Formula	Symmetry	System	Method	Remark	Result
nickel monoaluminide	Pm-3m	W substituting for Ni at the (112) antiphase boundary, with a shift of 1/2[11-1]	RPBE on r²SCAN geometries	not checked against measurements; may be too low, as whole planes slid	segregation energy at the site closest to the fault plane (negative = bound) -0.653 eV
silicon carbide	F-43m	Na interstitial at the (111) intrinsic stacking fault, charge +1	HSE06 on r²SCAN geometries (VASP)	not checked against measurements; uncertain by about 0.01 eV from the potential step across the fault	minimum segregation energy over sites in the planar fault, for the side of the polar fault on which the defect has the lower energy, negative if bound to the fault -1.318 eV
ruthenium metal	P6_3/mmc	Ru vacancy at the coherent (10-11) twin boundary	PBEsol on r²SCAN geometries	not checked against measurements	ΔE_seg (smaller-volume site in the fault plane, negative = segregation favored) -0.772 eV
rhodium metal	Fm-3m	manganese on a rhodium site at a coherent twin boundary (CTB) on (111)	PBEsol on r²SCAN geometries	not checked against measurements; this method finds another magnetic state	segregation energy at the site closest to the fault plane (negative = bound) -0.031 eV; ΔE_seg (most favorable site near the fault, negative = segregation favored) -0.054 eV